formula; system; theory; remark; result
OH-terminated amorphous SiO2 (4.1 OH nm⁻²); reaction O-H* + MoCl5 → O-MoCl4* + HCl, at a gas pressure of 10 Pa, in a 1.45 nm² simulation cell; transition-state theory on rev-vdW-DF2//r2SCAN+rVV10; "this method missed its lab check on sticking probabilities; a lower path may exist; one patch of a glass that a learned potential made; the slab has a lower form"; "log10(r_net / s⁻¹) per site at 150 °C, competing reactions neglected 2.9; log10(r_net / s⁻¹) per site at 250 °C, competing reactions neglected 2.2; log10(r_net / s⁻¹) per site at 350 °C, competing reactions neglected 1.7; log10(r_net / s⁻¹) per site at 450 °C, competing reactions neglected 1.4"
bare W(110); "reaction HfCp(NMe2)3 → Hf(C5H5)(NMe2)2* + NMe2* (HfCp(NMe2)3 = (cyclopentadienyl)tris(dimethylamido)hafnium) at a full inhibitor layer of trimethylamine (bound by NMe3 → C3H8N* + ½ H2; 3.4 per nm²), less one molecule per cell,, 1.48 nm² cell, gas at 10 Pa"; transition-state theory on optB88-vdW//r2SCAN+rVV10; "not checked against measurements; from a constrained structure, not a true saddle; the final products' energy is unknown; the inhibitors move aside, over an unknown barrier; with estimated vibrations"; "log10(r_net / s⁻¹) per site at 150 °C, competing reactions neglected -34.5; log10(r_net / s⁻¹) per site at 250 °C, competing reactions neglected -29.3; log10(r_net / s⁻¹) per site at 350 °C, competing reactions neglected -25.7"
bare Ru(0001); "reaction Ru(dmbd)(CO)3 → Ru(dmbd)(CO)2* + CO* (Ru(dmbd)(CO)3 = tricarbonyl(2,3-dimethylbutadiene)ruthenium) at a full inhibitor layer of acetic acid (bound by AcOH → C2H3O2* + ½ H2; 7.6 per nm²), 1.57 nm² cell, gas at 10 Pa"; transition-state theory on r2SCAN+rVV10; "not checked against measurements; a surface atom is drawn up, over an unknown barrier; from a constrained structure, not a true saddle; other bonds change too; the final products' energy is unknown; the inhibitors move aside, over an unknown barrier; the top may be a constrained point on the way into the layer; with estimated vibrations"; "log10(r_net / s⁻¹) per site at 150 °C, competing reactions neglected -63.8; log10(r_net / s⁻¹) per site at 250 °C, competing reactions neglected -52.1; log10(r_net / s⁻¹) per site at 350 °C, competing reactions neglected -44.2"
a-Si3N4 with 4.3 NH2/nm² and 4.3 NH/nm²; reaction pyrrole → NC4H4* + H* (by N-H scission, opening one of the surface's Si-N bonds), at a gas pressure of 10 Pa, in a 1.16 nm² simulation cell; transition-state theory on HSE06-D3(BJ)//r2SCAN+rVV10; "r2SCAN+rVV10 missed its lab check on sticking probabilities; a lower path may exist; its edge-sharing tetrahedra may be unusually reactive; one patch of a glass that a learned potential made; the product can fall back, so it assumes a further step that takes 1 s; the slab has a lower form"; "log10(r_net / s⁻¹) per site at 150 °C, competing reactions neglected -7.6; log10(r_net / s⁻¹) per site at 250 °C, competing reactions neglected -6.9; log10(r_net / s⁻¹) per site at 350 °C, competing reactions neglected -7.8; log10(r_net / s⁻¹) per site at 450 °C, competing reactions neglected -8.5"